compound	space group	theory	permittivity at 633 nm (ε1)	permittivity at 633 nm (ε2)
cubic AgPoF$_6$	Fm-3m, no. 225	DFT-r2SCAN	-0.25	0.19
rhombohedral barium yttrium selenide (BaYSe$_2$)	R3m, no. 160	r2SCAN+rVV10	1.0	1.5
monoclinic strontium palladium germanide (SrPd$_4$Ge)	C2/m, no. 12	DFT-r2SCAN	-4.0	14
orthorhombic barium gallium aluminum germanide (Ba$_3$GaAlGe$_2$)	Imm2, no. 44	DFT-r2SCAN	8.1	15
tetragonal TiAg$_2$ intermetallic	P4/nmm, no. 129	DFT-r2SCAN	-8.7	30
orthorhombic Sc$_2$PdZn$_3$ intermetallic	Fmmm, no. 69	DFT-r2SCAN	-8.7	11
tetragonal Rh$_2$AuAl intermetallic	P4/mmm, no. 123	DFT-r2SCAN	-3.0	19
cubic YScIrPd intermetallic	F-43m, no. 216	DFT-r2SCAN	-8.5	14
monoclinic Ta$_5$Ru$_6$Sn intermetallic	P2/m, no. 10	DFT-r2SCAN	12	29
hexagonal indium tantalum sulfide (InTaS$_2$)	P-6m2, no. 187	DFT-r2SCAN	3.3	10
hexagonal calcium bismuth oxide (Ca$_5$Bi$_3$O$_{12}$)	P-62m, no. 189	DFT-r2SCAN	3.9	0.05
orthorhombic Zn$_2$InGa intermetallic	Cmcm, no. 63	DFT-r2SCAN	-42	29